Computed values

Cs2SrMgH6 (No. 225) by r2SCAN meta-GGA => atomic volume 18.2 Å3/atom
GaTeI (No. 58) by DFT (PBE) => atomic volume 45.2 Å3/atom
cubic NH4MnF3 (No. 215) by r2SCAN+rVV10 => atomic volume 8.2 Å3/atom
Ti2O (No. 141) by r2SCAN meta-GGA => atomic volume 12.2 Å3/atom